Simulation summary

According to DFT-LDA, a neutral Ni vacancy (5-fold site) in Y2Ni3ZnGa4 [P-4m2] (30-atom cell, from the pure elements) (remark: doubtful: it includes the strain energy of another functional's geometry) has a formation energy of 1.19 eV.

According to hybrid DFT (HSE06), Si7Ge2Sn5 [P1] has a calculated widest gap near the Fermi level of 0.344 eV and a calculated gap between filled and empty levels of 0.344 eV.

According to hybrid DFT (HSE06), a Zn dopant on an Ag site in stannite CdAg2GeSe4 (1 in 8) has a calculated widest gap near the Fermi level of 0.685 eV and a calculated gap between filled and empty levels of 0.000 eV.

According to DFT (r2SCAN), a Lu dopant on an Y site in hexagonal Y3Ge5 [P-62c] (1 in 12) has a substitution energy of 0.39 eV.

According to DFT (r2SCAN), monoclinic Cd5SSeTe3 [Cm] has a hole mass (harmonic mean over directions) of 0.442 m_e.

At the rVV10 level, Ba substituting for Mg in MgVI4 [R-3m] (1 in 4) shows a substitution energy of -1.04 eV.

At the DFT (r2SCAN) level, orthorhombic Ni2La3Ge2 (100) [Immm] (10.6 Å film) shows a surface energy of 1.11 J/m2.

At the r2SCAN+SOC level, tetragonal AlLa5Mg4 (110) [P4/mmm] (8.2 Å film) shows a density of states within about 0.2 eV of the Fermi level of 0.870 states/eV per atom.